Computed values

Q: What does G0W0@r2SCAN give for SbAs9Cl26 in P1?
A: The computed difference between the direct and fundamental G0W0 band gaps without excitonic effects is 0.00 eV.

Q: What does G0W0@r2SCAN give for BST 50/50 in P4/mmm?
A: The computed difference between the direct and fundamental G0W0 band gaps without excitonic effects is 0.22 eV.

Task: estimate the G0W0@r2SCAN result for GaLaN2 in Pbca.
Answer: computed difference between the direct and fundamental G0W0 band gaps without excitonic effects 0.02 eV

Q: What does G0W0@r2SCAN give for Au2Rb3Br in I4/mmm?
A: The computed difference between the direct and fundamental G0W0 band gaps without excitonic effects is 0.08 eV.